Simulation summary

crystal  case  method  remark  result
MgF₂(110) surface  ligand transfer F* + SnCl4 → Cl* + SnFCl3, which hands Cl to a top Mg atom (originally bonded to 5 F), A = 1.58 nm² per surface cell  transition-state theory on ωB97M-V//r2SCAN+rVV10  r2SCAN+rVV10 missed its lab check on barriers; a higher saddle may lie on the way; a lower path may exist; the products lie above the transition state; the saddle may be that of another motion  log10 of the rate per vacant site in s⁻¹ for barrier crossing from the gas phase, 1 Torr and 350 °C 4.3; log10 k_ads→TS (s⁻¹) at 150 °C, adsorbed state as reactant 4.4; log10 k_ads→TS (s⁻¹) at 250 °C, adsorbed state as reactant 5.9; log10 k_ads→TS (s⁻¹) at 350 °C, adsorbed state as reactant 6.9
trivalent Si center back-bonded to two Si atoms and one O atom near the Si(001)/HfSiO₄ interface  0.6 Å into the Si from interface 2, the lower (001) face of Si against HfSiO4, total charge 0, reaction: Si-Cl + H2O → Si-OH + HCl  r²SCAN  one path at one site in one model; more than one step, with one saddle converged; not checked against measurements  forward activation energy 1.56 eV; reverse barrier 0.18 eV